Calculated properties

orthorhombic intermetallic WMo(010) surface (Amm2, #38), film 4.4 angstroms in thickness by r²SCAN (remark: doubtful) => DOS within ~0.2 eV of E$_{F}$ 0.855 states/eV per atom
Ba3CaO4 (Pm-3m) by HSE06 => calculated E$_{gap}$ 3.4 eV
tetragonal CaSr$_{2}$BN$_{3}$(110) surface (P4/mmm, #123), film 5.2 angstroms in thickness by rev-vdW-DF2 (remark: doubtful: it includes the strain energy of another functional's geometry) => γ$_{surf}$ 0.7 J/m²
tetragonal InAgGeO$_{4}$ (I-4, #82), neutral germanium vacancy (VGe), 28-site supercell by r²SCAN => average outward displacement of the defect's nearest neighbors 0.163 angstrom, maximum host-atom displacement 0.949 angstrom
triclinic strontium copper oxide SrCuO$_{4}$(001) surface (P-1, #2), film 6.1 angstroms in thickness by HISS => calculated E$_{gap}$ 0.0 eV
Sc7Rh2Se2 (Imm2), (010) surface, 7.0 Å film by HSE06 => calculated E$_{gap}$ 0.0 eV
Ta3Au (P4/mmm), (110) surface, 9.5 Å film by r²SCAN => average nearest-neighbor distance ⟨d$_{NN}$⟩ 2.751 angstrom, slab thickness between the outermost nuclei 7.279 angstrom, closest atom–atom distance 2.685 angstrom
monoclinic intermetallic Rh$_{4}$NiZn(010) surface (C2/m, #12), film 7.9 angstroms in thickness by r2SCAN+rVV10 => work function φ 4.3 eV
monoclinic intermetallic Mg$_{4}$AuCu$_{2}$Al (C2/m, #12) by HISS => volume per atom 17 Å³/atom
rhombohedral intermetallic Sc$_{4}$Pd$_{2}$NiZn(11-20) surface (R-3m, #166), film 11.5 angstroms in thickness by HSE06 (remark: doubtful: it includes the strain energy of another functional's geometry) => γ$_{surf}$ 1.3 J/m²
tetragonal intermetallic Mg$_{2}$MoPd$_{9}$ (P4/mmm, #123), neutral palladium vacancy (VPd) (site 3 of 4), 48-site supercell by r²SCAN => average outward displacement of the defect's nearest neighbors -0.027 angstrom, maximum host-atom displacement 0.066 angstrom
Rb2Ag2ZrSe2Te2 (C2), Ba substituting for Rb, 1 in 8 by r²SCAN => lattice parameter a 6.376 angstrom, lattice constant b 14.49 angstrom, cell parameter along the c axis 6.366 angstrom, average nearest-neighbor distance at the 18-coordinate dopant site 4.088 angstrom, volumetric strain based on volume per atom -1.048 %